| Formula | System | Theory | Remark | Result |
|---|---|---|---|---|
| WOF adsorbed on Si-terminated tetragonal WSi2(112) | - | optB88-vdW//rev-vdW-DF2 | the same calculation in rev-vdW-DF2 missed its lab check | adsorption energy E_ads (negative = bound) -5.79 eV; formation energy relative to W(s), HF(g), H₂O(g) and H₂(g) -2.00 eV |
| CH3F adsorbed on hydroxylated anatase TiO2(001), with 4.7 terminal OH per nm² | coverage 0.78 per nm², intact | RPBE-D3//r2SCAN+rVV10 | not checked against measurements; the real surface's reconstruction is left out | adsorption energy (negative if bound) -0.36 eV |
| gas-phase dissociative ionization e⁻ + CuCl(SMe2) → CuCl + Me2S⁺ + 2 e⁻ | - | B2GP-PLYP-D3(BJ)//ωB97X-D3(BJ) | not checked against measurements | thermodynamic energy threshold E_thr at 0 K 10.41 eV |
| gas-phase reaction RuF3 + NH3 → RuF2(NH2) + HF | - | transition-state theory on r2SCAN-D4//PBE0-D3(BJ) | not checked against measurements; the saddle lies below the separated products; a ground state's spin is unsure; the reactants first form a complex; the products need a change of spin; the barrier from the reactants' complex may be much higher; at the collision or kT/h limit | log10(k′/s⁻¹), with k′ the pseudo-first-order rate constant at 100 Pa co-reactant and 200 °C 7.0 |
| gaseous Co(O)H2 | name: dihydridooxocobalt | ωB97M-V//ωB97X-D3(BJ) | a species has a lower, rearranged form; the neutral has a lower form | 2S+1 (ground state) 2 |
| NMe3 adsorbed on TiN(111), with a full layer of O in the places of the next N | adsorbed without dissociation, 1.08/nm² | vdW-DF2 | an idealized termination; a bond of the surface opens | length of the shortest adsorbate-to-surface N-Ti bond 2.17 Å |
| surface reaction SiH₂F_ads → SiHF_ads + H_ads on single-crystal Ir(111) | - | harmonic transition-state theory on optB88-vdW//rev-vdW-DF2 | the same calculation in rev-vdW-DF2 missed its lab check on barriers; the saddle is mainly another motion than the bond's breaking | log10 of the rate constant of the forward reaction in s⁻¹ at 200 °C 12.0; log10 of the rate constant of the forward reaction in s⁻¹ at 300 °C 12.0; log10 of the rate constant of the forward reaction in s⁻¹ at 400 °C 12.0; log10 of the reverse rate constant in s⁻¹ at 300 °C, per site at unit coverages 3.6 |
| the reaction SiI2CH2CHCH2* → CH2CHCH2* + SiI2* on Si-terminated PtSi(011) (axes b < a < c) | - | RPBE//rev-vdW-DF2 | not checked against measurements | reaction energy for separately adsorbed reactants and products 0.33 eV |